Within SevenNet-0 (machine-learned potential), TaRhPtPd (I4̄m2, tetragonal) is found to have a G_H of 49.95 GPa, a Young's modulus E in the Hill approximation of 139.9 GPa, an elastic constant C11 of 269.3 GPa, an elastic constant C12 of 230.9 GPa, an elastic constant C13 of 199.8 GPa and an elastic constant C33 of 309.7 GPa.

AgCuAl4 (P3m1) was studied in DFT-PBEsol, where its G_H equals 45.12 GPa, its Young's modulus E in the Hill approximation equals 117.5 GPa, its elastic constant C11 equals 153.0 GPa, its elastic constant C12 equals 76.72 GPa, its elastic constant C13 equals 66.60 GPa and its elastic constant C33 equals 164.3 GPa.

Within SevenNet-l3i5+D3(BJ) (machine-learned potential), Sr₂SnPbO₆ (Cm, monoclinic) is found to have a G_H of 27.99 GPa, a Young's modulus E in the Hill approximation of 76.66 GPa, a highest phonon frequency at q = 0 for the cell used in the calculation of 622.5 1/cm, a ΔE_mix vs. C2/m SrSnO₃ and C2/m SrPbO₃ of 4.834 meV per atom, a polycrystalline Poisson's ratio ν (Hill average) of 0.369 and an aggregate compressional wave velocity V_P of 4.660 km/s.

Within PET-MAD-S 1.6+D3(BJ) (machine-learned potential), Sc₂WN₄ (Fddd, orthorhombic) is found to have a G_H of 56.96 GPa, a Young's modulus E in the Hill approximation of 151.8 GPa, a polycrystalline Poisson's ratio ν (Hill average) of 0.332, an aggregate compressional wave velocity V_P of 6.107 km/s, a S-wave velocity of the polycrystalline material of 3.060 km/s and a Debye temperature (elastic) of 436.2 K.

GaIn₃P₃Sb (Cm, monoclinic) was studied in PET-OMat-S (machine-learned potential), where its G_H equals 26.64 GPa, its Young's modulus E in the Hill approximation equals 67.99 GPa, its polycrystalline Poisson's ratio ν (Hill average) equals 0.276, its empirically estimated Vickers hardness equals 4.022 GPa, its aggregate compressional wave velocity V_P equals 4.246 km/s and its S-wave velocity of the polycrystalline material equals 2.361 km/s.

Within SevenNet-l3i5 (machine-learned potential), WMo5C6 (P-6m2) is found to have a G_H of 160.5 GPa, a Young's modulus E in the Hill approximation of 421.7 GPa, an elastic constant C11 of 555.4 GPa, an elastic constant C12 of 292.8 GPa, an elastic constant C13 of 221.8 GPa and an elastic constant C33 of 837.7 GPa.

Within PET-OMat-S (machine-learned potential), ScSbO3 (R3m) is found to have a G_H of 33.43 GPa, a Young's modulus E in the Hill approximation of 88.49 GPa, an elastic constant C11 of 167.3 GPa, an elastic constant C12 of 84.83 GPa, an elastic constant C13 of 36.35 GPa and an elastic constant C33 of 125.0 GPa.

Within DFT-r2SCAN, BaAg₂S₂ (P3̄m1, trigonal) is found to have a G_H of 19.58 GPa, a Young's modulus E in the Hill approximation of 52.60 GPa, an elastic constant C11 of 89.60 GPa, an elastic constant C12 of 36.51 GPa and an elastic constant C13 of 38.72 GPa.

Within MACE-MPA-0 (machine-learned potential), Al₂Ga₂GeSb₂Te (C2, monoclinic) is found to have a G_H of 23.75 GPa, a Young's modulus E in the Hill approximation of 61.40 GPa, a highest phonon frequency at q = 0 for the cell used in the calculation of 306.8 1/cm, a ΔE_mix vs. I4̄2m Ga₄GeSb₂Te and I4̄2m Al₄GeSb₂Te of -3.732 meV per atom, a polycrystalline Poisson's ratio ν (Hill average) of 0.293 and an aggregate compressional wave velocity V_P of 4.185 km/s.

Li₂InGaO₄ (I4̄, tetragonal) was studied in MACE-MPA-0 (machine-learned potential), where its G_H equals 39.32 GPa, its Young's modulus E in the Hill approximation equals 101.8 GPa, its elastic constant C11 equals 105.2 GPa, its elastic constant C12 equals 64.07 GPa, its elastic constant C13 equals 72.70 GPa and its elastic constant C33 equals 119.8 GPa.

Within MACE-MPA-0 (machine-learned potential), Pt₂PdGa (Fmmm, orthorhombic) is found to have a G_H of 47.45 GPa, a Young's modulus E in the Hill approximation of 131.0 GPa, a polycrystalline Poisson's ratio ν (Hill average) of 0.381, an aggregate compressional wave velocity V_P of 4.005 km/s, a S-wave velocity of the polycrystalline material of 1.758 km/s and a Debye temperature (elastic) of 238.0 K.

Within PET-OMAD-S (machine-learned potential), Cs2HgSiSe4 (I-4) is found to have a G_H of 6.71 GPa, a Young's modulus E in the Hill approximation of 18.29 GPa, an elastic constant C11 of 41.79 GPa, an elastic constant C12 of 28.09 GPa, an elastic constant C13 of 14.41 GPa and an elastic constant C33 of 22.49 GPa.